Simulation summary

crystal & space group & case & functional & remark & result \\
\hline
La$_{6}$RhCo$_{2}$ (11$\bar{2}$0) & P$\bar{3}$1m, #162 & 13.9 Å thick film & HSE06 & - & work function 2.62 eV \\
mercury diiodide & - & $\mathrm{Cd_{Hg}}$ in a sheet, substituted fraction x = 1/8 & HSEsol & - & theoretical widest gap near the Fermi level 3.029 eV; theoretical gap between filled and empty levels 3.029 eV \\
CaMg2Zn9 & C2/m & neutral Zn vacancy (site 2 of 3), 36-atom cell & PBEsol & - & density of states within about 0.4 eV of the Fermi level 0.292 states/eV per atom \\
Hf$_{3}$Zr$_{3}$TiN$_{8}$ & R$\bar{3}$m, #166 & neutral $\mathrm{Vac_{N}}$ (6-fold site), 60-atom supercell & HSE06 & doubtful & density of states within about 0.4 eV of the Fermi level 0.166 states/eV per atom \\
Nb$_{8}$Pd & I4/mmm, #139 & neutral $\mathrm{Vac_{Nb}}$ (14-fold site), 27-atom supercell & r2SCAN+SOC & - & density of states within about 0.4 eV of the Fermi level 0.917 states/eV per atom \\
distrontium cerium oxide (100) & Pbam, #55 & 9.1 Å thick film & r²SCAN & - & ionization energy 5.16 eV \\
KGaH & C2/m & - & SOGGA & - & volume 21.0 Å³ per atom \\
SnSi$_{3}$CGe$_{3}$ & Pmm2, #25 & $\mathrm{Al_{Si}}$ (next to 2 C), 16.7% Al doping & r2SCAN+D3(BJ) & - & density of states within about 0.4 eV of the Fermi level 0.131 states/eV per atom \\
Y$_{2}$Al$_{3}$Si$_{2}$ (001) & C2/m, #12 & 12.9 Å thick film & r²SCAN & - & surface energy 1.24 J/m² \\
Al4In2PSb5 & Aem2 & - & BEEF-vdW & - & electron effective mass 0.08 electron masses \\
Hf2Rh2Au & P4/mbm & (100) surface, 11.0 Å film & PBEsol & - & work function 3.90 eV \\
Zr$_{4}$NbZn$_{5}$ (110) & P4/mmm, #123 & 9.5 Å thick film & PBEsol & - & work function 4.38 eV \\
Sr$_{2}$Pt$_{3}$PdAl$_{4}$ & P$\bar{4}$m2, #115 & neutral $\mathrm{Vac_{Pt}}$ (4-fold site), 30-atom supercell & HSEsol & - & density of states within about 0.4 eV of the Fermi level 0.389 states/eV per atom \\
ScHfGa6 & P4/mmm & neutral Ga vacancy (next to 8 Ga and 4 Sc), 32-atom cell & r²SCAN & - & mean outward shift of the defect site's first shell of neighbours -0.047 Å; largest shift of a host atom 0.084 Å \\
V$_{2}$CoPd & P4/mmm, #123 & $\mathrm{Ag_{Pd}}$, substituted fraction x = 1/8 & r²SCAN & - & substitution energy 1.30 eV \\
TiTaAlN & P-6m2 & (11-20) surface, 6.0 Å film & PBEsol & - & work function 3.65 eV \\
3R-LaCuO$_{2}$ & - & $\mathrm{Ga_{Cu}}$, substituted fraction x = 1/8 & HSE06 & - & theoretical widest gap near the Fermi level 2.206 eV; theoretical gap between filled and empty levels 2.206 eV \\
TiWMn$_{4}$ & F$\bar{4}$3m, #216 & - & MS-B86bl & - & density of states within about 0.4 eV of the Fermi level 1.300 states/eV per atom \\
PdNi3N & C2/m & neutral Ni vacancy (site 2 of 3), 30-atom cell & PBEsol & - & density of states within about 0.4 eV of the Fermi level 1.199 states/eV per atom \\
In2PSb & P-3m1 & (10-10) surface, 6.9 Å film & PBEsol+D3(BJ) & - & work function 4.04 eV \\
LaCr$_{2}$P$_{2}$ & I4/mmm, #139 & vanadium atom occupying a Cr lattice site, substituted fraction x = 1/10 & PBEsol+DMFT & - & largest lasting moment of a d shell in the paramagnet 1.048 μB; largest instantaneous moment of a d shell 2.208 μB \\
CsBr$_{2}$F & P4/mmm, #123 & - & PBEsol & - & volume 32.5 Å³ per atom \\
delta-Sb$_{2}$Te & - & $\mathrm{Sn_{Sb}}$ (site 1 of 3), substituted fraction x = 1/24 & r2SCAN+D3(BJ) & - & substitution energy 0.07 eV \\
Y$_{2}$Pd$_{6}$In & P$\bar{3}$m1, #164 & - & HSE06 & - & formation energy -0.90 eV per atom \\